r²SCAN run on Mg2V2O7 [C2/m], -0.5% biaxial strain in the (100) plane finished: energy relative to the unstrained cell = 0.322 meV/atom, mean in-plane stress, positive in tension = -0.856 GPa